First-principles data

Q: What does r2SCAN+rVV10 give for Mg(XeF₂)₂(AsF₆)₂ (Pbam)?
A: The 4s-projected electron count per As site in the occupied bands is 0.6, the band center ε_4s − E_VBM of occupied As states is -9.60 eV, the 4p-projected electron count per As site in the occupied bands is 0.9, the band center ε_4p − E_VBM of occupied As states is -5.80 eV, the 5p-projected electron count per Xe site in the occupied bands is 4.6 and the band center ε_5p − E_VBM of occupied Xe states is -1.85 eV.

Q: What does r2SCAN give for Co2ZnSn (Fm-3m)?
A: The 5p-projected electron count per Sn site in the occupied bands is 3.3 and the mean energy of the filled tin 5p states measured from the Fermi level is -4.36 eV.

Task: estimate the r2SCAN+rVV10 result for C₂₀H₂₂Mo₂N₂O₈ (P-1).
Answer: 2p-projected electron count per N site in the occupied bands 3.2, band center ε_2p − E_VBM of occupied N states -5.26 eV, 1s-projected electron count per H site in the occupied bands 0.6, band center ε_1s − E_VBM of occupied H states -6.91 eV, 4d-projected electron count per Mo site in the occupied bands 4.5 and band center ε_4d − E_VBM of occupied Mo states -1.96 eV

Q: What does r2SCAN+rVV10 give for α-MoO₃?
A: The 4d-projected electron count per Mo site in the occupied bands is 3.4, the band center ε_4d − E_VBM of occupied Mo states is -4.17 eV, the 2p-projected electron count per O site in the occupied bands is 4.7 and the band center ε_2p − E_VBM of occupied O states is -2.59 eV.

Task: estimate the r2SCAN result for cubic Laves phase YbPt₂.
Answer: 5d-projected electron count per Yb site in the occupied bands 1.9, mean energy of the filled ytterbium 5d states measured from the Fermi level -3.61 eV, 4f-projected electron count per Yb site in the occupied bands 13.7, mean energy of the filled ytterbium 4f states measured from the Fermi level -0.29 eV, 5d-projected electron count per Pt site in the occupied bands 8.9 and mean energy of the filled platinum 5d states measured from the Fermi level -3.53 eV

Task: estimate the r2SCAN+U result for Ba₇Cr(BO₃)₆ (P-1).
Answer: 2p-projected electron count per O site in the occupied bands 5.1 and band center ε_2p − E_VBM of occupied O states -2.39 eV

Task: estimate the r2SCAN+rVV10 result for AgAuC₄S₄O₁₂F₁₂ (C2/c).
Answer: 4d-projected electron count per Ag site in the occupied bands 9.9, band center ε_4d − E_VBM of occupied Ag states -0.61 eV, 5d-projected electron count per Au site in the occupied bands 8.8, band center ε_5d − E_VBM of occupied Au states -4.56 eV, 2p-projected electron count per C site in the occupied bands 1.4 and band center ε_2p − E_VBM of occupied C states -8.99 eV

Q: What does r2SCAN give for ScMnPt₆ (P4/mmm)?
A: The 3d-projected electron count per Sc site in the occupied bands is 1.9, the mean energy of the filled scandium 3d states measured from the Fermi level is -3.12 eV, the 3d-projected electron count per Mn site in the occupied bands is 5.5, the mean energy of the filled manganese 3d states measured from the Fermi level is -2.88 eV, the 5d-projected electron count per Pt site in the occupied bands is 9.0 and the mean energy of the filled platinum 5d states measured from the Fermi level is -3.42 eV.